Simulation summary

Crystal	System	Functional	Remark	Result
CNH(a) → NH(a) + C(a) on the ruthenium (10-11) surface	-	harmonic transition-state theory on optB88-vdW//rev-vdW-DF2	the same calculation in rev-vdW-DF2 missed its lab check on barriers	log10 of the forward rate constant in s⁻¹ (200 °C) 3.6; log10 of the forward rate constant in s⁻¹ (300 °C) 5.3; log10 of the forward rate constant in s⁻¹ (400 °C) 6.4; log10 of the backward rate constant in s⁻¹ (300 °C, per site at unit coverages) -4.6
the reaction CH2CH* + O* → CH2C* + OH* on Mo(111)	-	harmonic transition-state theory on optB88-vdW//rev-vdW-DF2	the same calculation in rev-vdW-DF2 missed its lab check on barriers	log10 of the forward rate constant in s⁻¹ (200 °C, per site at unit coverages) 4.3; log10 of the forward rate constant in s⁻¹ (300 °C, per site at unit coverages) 5.9; log10 of the forward rate constant in s⁻¹ (400 °C, per site at unit coverages) 7.0; log10 of the backward rate constant in s⁻¹ (300 °C, per site at unit coverages) 7.0
reaction TiCpCl3* + Al(CH3)3* → Al(CH3)3Cl* + TiCpCl2* on Al-terminated γ-TiAl(110)	-	harmonic transition-state theory on optB88-vdW//rev-vdW-DF2	the same calculation in rev-vdW-DF2 missed its lab check on barriers; only an estimate, as no saddle converged	log10 of the forward rate constant in s⁻¹ (200 °C, per site at unit coverages) 7.7; log10 of the forward rate constant in s⁻¹ (300 °C, per site at unit coverages) 8.3; log10 of the forward rate constant in s⁻¹ (400 °C, per site at unit coverages) 8.7; log10 of the backward rate constant in s⁻¹ (300 °C, per site at unit coverages) 3.4
the reaction cyclo[CH2CH2CH2CH2CH]* → cyclo[CH2CH2CH2CHCH]* + H* on Si-terminated hexagonal MoSi2(10-11)	-	harmonic transition-state theory on RPBE//rev-vdW-DF2	-	log10 of the forward rate constant in s⁻¹ (200 °C) -3.1; log10 of the forward rate constant in s⁻¹ (300 °C) -0.4; log10 of the forward rate constant in s⁻¹ (400 °C) 1.5; log10 of the backward rate constant in s⁻¹ (300 °C, per site at unit coverages) -1.6
the reaction H2* + Cl* → HCl* + H* on Al/Ir-terminated IrAl(110)	-	harmonic transition-state theory on r2SCAN+rVV10//rev-vdW-DF2	the same calculation in rev-vdW-DF2 missed its lab check on barriers; only an estimate, as no saddle converged	log10 of the forward rate constant in s⁻¹ (200 °C, per site at unit coverages) -3.8; log10 of the forward rate constant in s⁻¹ (300 °C, per site at unit coverages) -1.5; log10 of the forward rate constant in s⁻¹ (400 °C, per site at unit coverages) 0.2; log10 of the backward rate constant in s⁻¹ (300 °C, per site at unit coverages) 1.3
O2* dissociation to 2 O* on W(110)	-	harmonic transition-state theory on RPBE//rev-vdW-DF2	it probably has a faster way to split; the saddle is mainly another motion than the bond's breaking	log10 of the forward rate constant in s⁻¹ (200 °C) 10.6; log10 of the forward rate constant in s⁻¹ (300 °C) 10.9; log10 of the forward rate constant in s⁻¹ (400 °C) 11.2; log10 of the backward rate constant in s⁻¹ (300 °C, per site at unit coverages) -44.3; log10 of the reaction probability per collision from the gas (300 °C) 0.0
the reaction SiH2I* → SiH2* + I* on Si-terminated Mo3Si(110)	-	harmonic transition-state theory on r2SCAN+rVV10//rev-vdW-DF2	the same calculation in rev-vdW-DF2 missed its lab check on barriers	log10 of the forward rate constant in s⁻¹ (200 °C) 10.5; log10 of the forward rate constant in s⁻¹ (300 °C) 10.9; log10 of the forward rate constant in s⁻¹ (400 °C) 11.2; log10 of the backward rate constant in s⁻¹ (300 °C, per site at unit coverages) 6.5
AlH2(N(CH3)3)* → AlH2* + N(CH3)3* on Al/Ni-terminated NiAl(110)	-	harmonic transition-state theory on RPBE//rev-vdW-DF2	-	log10 of the forward rate constant in s⁻¹ (200 °C) 8.1; log10 of the forward rate constant in s⁻¹ (300 °C) 9.1; log10 of the forward rate constant in s⁻¹ (400 °C) 9.8; log10 of the backward rate constant in s⁻¹ (300 °C, per site at unit coverages) 11.1
the reaction SiHN(C(CH3)(NCH3))(CH3)* → Me-amd* + SiH* on Ni(111)	Me-amd: N,N'-dimethylacetamidinate	harmonic transition-state theory on r2SCAN+rVV10//rev-vdW-DF2	the same calculation in rev-vdW-DF2 missed its lab check on barriers	log10 of the forward rate constant in s⁻¹ (200 °C) 10.4; log10 of the forward rate constant in s⁻¹ (300 °C) 10.9; log10 of the forward rate constant in s⁻¹ (400 °C) 11.2; log10 of the backward rate constant in s⁻¹ (300 °C, per site at unit coverages) 9.4
the reaction Ta((CH3)3CNH2)N* → TaN* + (CH3)3CNH2* on N-terminated ε-TaN(10-11)	-	harmonic transition-state theory on optB88-vdW//rev-vdW-DF2	the same calculation in rev-vdW-DF2 missed its lab check on barriers	log10 of the forward rate constant in s⁻¹ (200 °C) -4.7; log10 of the forward rate constant in s⁻¹ (300 °C) -1.6; log10 of the forward rate constant in s⁻¹ (400 °C) 0.6; log10 of the backward rate constant in s⁻¹ (300 °C, per site at unit coverages) -3.0
the reaction SiCl2N(C(CH3)(NCH(CH3)2))(CH(CH3)2)* → iPr-amd* + SiCl2* on Si-terminated CoSi2(111)	iPr-amd: N,N'-diisopropylacetamidinate	harmonic transition-state theory on rev-vdW-DF2	this method missed its lab check on barriers	log10 of the forward rate constant in s⁻¹ (200 °C) 2.4; log10 of the forward rate constant in s⁻¹ (300 °C) 4.2; log10 of the forward rate constant in s⁻¹ (400 °C) 5.4; log10 of the backward rate constant in s⁻¹ (300 °C, per site at unit coverages) 3.9
reaction dmap* → CH3N(CH3)CH2C(CH3)O* + H* on Si-terminated NiSi2(111)	dmap: 1-dimethylamino-2-propoxide	harmonic transition-state theory on RPBE//rev-vdW-DF2	the barrier may be too low, as DFT didn't follow the whole path	log10 of the forward rate constant in s⁻¹ (200 °C) -1.9; log10 of the forward rate constant in s⁻¹ (300 °C) 0.8; log10 of the forward rate constant in s⁻¹ (400 °C) 2.7; log10 of the backward rate constant in s⁻¹ (300 °C, per site at unit coverages) 6.8
the reaction SiBrCl3* → SiCl3* + Br* on Si-terminated C49-TiSi2(021) (axes a < c < b)	-	harmonic transition-state theory on optB88-vdW//rev-vdW-DF2	the same calculation in rev-vdW-DF2 missed its lab check on barriers; the saddle is mainly another motion than the bond's breaking	log10 of the forward rate constant in s⁻¹ (200 °C) 6.8; log10 of the forward rate constant in s⁻¹ (300 °C) 7.8; log10 of the forward rate constant in s⁻¹ (400 °C) 8.5; log10 of the backward rate constant in s⁻¹ (300 °C, per site at unit coverages) -3.4; log10 of the reaction probability per collision from the gas (300 °C) -4.9
reaction AlH2(Me-amd)* → AlH2* + Me-amd* on Al-terminated RuAl(100)	Me-amd: N,N'-dimethylacetamidinate	harmonic transition-state theory on optB88-vdW//rev-vdW-DF2	the same calculation in rev-vdW-DF2 missed its lab check on barriers; the saddle is mainly another motion than the bond's breaking	log10 of the forward rate constant in s⁻¹ (200 °C) 7.0; log10 of the forward rate constant in s⁻¹ (300 °C) 8.0; log10 of the forward rate constant in s⁻¹ (400 °C) 8.7; log10 of the backward rate constant in s⁻¹ (300 °C, per site at unit coverages) 7.4; log10 of the reaction probability per collision from the gas (300 °C) 0.0
the reaction CH3OH* → CH3O* + H* on Rh(111) precovered with 6.0 Cl per nm²	1.01 nm² cell	harmonic transition-state theory on optB88-vdW//rev-vdW-DF2	the same calculation in rev-vdW-DF2 missed its lab check on clean surfaces' barriers	log10 of the forward rate constant in s⁻¹ (200 °C) 3.2; log10 of the forward rate constant in s⁻¹ (300 °C) 4.9; log10 of the forward rate constant in s⁻¹ (400 °C) 6.1; log10 of the backward rate constant in s⁻¹ (300 °C, per site at unit coverages) 8.9; log10 of the reaction probability per collision from the gas (300 °C, if the layer doesn't block it) -4.9
dissociation of adsorbed Sc(N(CH3)2) into adsorbed Sc and adsorbed N(CH3)2 on Al/Sc-terminated Al3Sc(111)	-	harmonic transition-state theory on r2SCAN+rVV10//rev-vdW-DF2	the same calculation in rev-vdW-DF2 missed its lab check on barriers	log10 of the forward rate constant in s⁻¹ (200 °C) -2.4; log10 of the forward rate constant in s⁻¹ (300 °C) 0.3; log10 of the forward rate constant in s⁻¹ (400 °C) 2.3; log10 of the backward rate constant in s⁻¹ (300 °C, per site at unit coverages) 9.4
Rh(PF3)3* dissociation into Rh(PF3)2* and PF3* on the Al/Rh-terminated RhAl(110) surface	-	harmonic transition-state theory on RPBE//rev-vdW-DF2	-	log10 of the forward rate constant in s⁻¹ (200 °C) 5.8; log10 of the forward rate constant in s⁻¹ (300 °C) 7.0; log10 of the forward rate constant in s⁻¹ (400 °C) 7.8; log10 of the backward rate constant in s⁻¹ (300 °C, per site at unit coverages) -0.4
Al(N(CH3)2)2F* → Al(N(CH3)2)2* + F* on the Al-terminated Al3Ti(110) surface	-	harmonic transition-state theory on rev-vdW-DF2	this method missed its lab check on barriers	log10 of the forward rate constant in s⁻¹ (200 °C) 7.0; log10 of the forward rate constant in s⁻¹ (300 °C) 8.1; log10 of the forward rate constant in s⁻¹ (400 °C) 8.9; log10 of the backward rate constant in s⁻¹ (300 °C, per site at unit coverages) 11.4; log10 of the reaction probability per collision from the gas (300 °C) 0.0
dissociation of SiH3OCH(CH2N(CH3)2)(CH3)* into dmap* and SiH3* on the Ni-terminated δ-Ni2Si(100) surface (axes b < a < c)	dmap: 1-dimethylamino-2-propoxide	harmonic transition-state theory on rev-vdW-DF2	this method missed its lab check on barriers; it probably has a faster way to split	log10 of the forward rate constant in s⁻¹ (200 °C) -2.9; log10 of the forward rate constant in s⁻¹ (300 °C) -0.2; log10 of the forward rate constant in s⁻¹ (400 °C) 1.7; log10 of the backward rate constant in s⁻¹ (300 °C, per site at unit coverages) 0.0; log10 of the reaction probability per collision from the gas (300 °C) 0.0
decomposition of surface-bound CH2CHC to surface-bound CHCHC and hydrogen adatom on Ir(211)	-	harmonic transition-state theory on r2SCAN+rVV10//rev-vdW-DF2	the same calculation in rev-vdW-DF2 missed its lab check on barriers	log10 of the forward rate constant in s⁻¹ (200 °C) 12.8; log10 of the forward rate constant in s⁻¹ (300 °C) 12.9; log10 of the forward rate constant in s⁻¹ (400 °C) 12.9; log10 of the backward rate constant in s⁻¹ (300 °C, per site at unit coverages) 5.3
reaction MoH(Cp)* → Mo(Cp)* + H* on Mo/N-terminated β-Mo2N(001)	-	harmonic transition-state theory on r2SCAN+rVV10//rev-vdW-DF2	the same calculation in rev-vdW-DF2 missed its lab check on barriers	log10 of the forward rate constant in s⁻¹ (200 °C) 7.0; log10 of the forward rate constant in s⁻¹ (300 °C) 8.2; log10 of the forward rate constant in s⁻¹ (400 °C) 9.1; log10 of the backward rate constant in s⁻¹ (300 °C, per site at unit coverages) 10.5
CH2CHCHC* → CHCHCHC* + H* on the Al-terminated θ-CuAl2(001) surface	-	harmonic transition-state theory on rev-vdW-DF2	this method missed its lab check on barriers	log10 of the forward rate constant in s⁻¹ (200 °C) 0.1; log10 of the forward rate constant in s⁻¹ (300 °C) 2.4; log10 of the forward rate constant in s⁻¹ (400 °C) 4.0; log10 of the backward rate constant in s⁻¹ (300 °C, per site at unit coverages) 7.0
reaction Ti(CH3CH(CH3)O)4(NH)* → Ti(CH3CH(CH3)OH)(CH3CH(CH3)O)3N* on N/Ti-terminated TiN(100)	-	harmonic transition-state theory on rev-vdW-DF2	this method missed its lab check on barriers	log10 of the forward rate constant in s⁻¹ (200 °C) -1.4; log10 of the forward rate constant in s⁻¹ (300 °C) 1.0; log10 of the forward rate constant in s⁻¹ (400 °C) 2.7; log10 of the backward rate constant in s⁻¹ (300 °C) 12.1